| Formula | Symmetry | System | Theory | Remark | Result |
|---|---|---|---|---|---|
| AlAs2AuPb | Pmmm | - | PET-OMat-S (machine-learned potential) | - | formation energy 0.1 eV/atom |
| B2CoFe | Pmn2_1 | (010) in-plane biaxial strain of -1.5% | SevenNet-0 (machine-learned potential) | - | volume 8 Å³/atom |
| N3Ti2Zr | I4/mmm | uniaxial ε_[100] = -4.5%, ε⊥ = 0 | MS2 | - | density of states within about 0.2 eV of the Fermi level 0.354 states/eV per atom |
| tetragonal BiOI | P4/nmm | - | PBE+D3(BJ) | - | electron effective mass 0.28 m_e |
| pyrochlore Er2O7V2 | - | - | PBE+U | 4f levels left out | theoretical gap between filled and empty bands at the mesh's k-points, which can be wider than the band gap (0 if under 0.1 eV) 1.14 eV |
| CoFe6Mn | R-3m | - | DFT-PBE | - | density of states within about 0.2 eV of the Fermi level 0.870 states/eV per atom; spin polarisation near the Fermi level 36.77 %; largest spin moment on one atom 2.420 μB |
| Al2InN5Sc2 | C2/m | - | DFT-PBE | - | volume 11 Å³/atom |
| Ni2GeSi | Cm | - | rev-vdW-DF2 | - | density of states within about 0.4 eV of the Fermi level 0.278 states/eV per atom |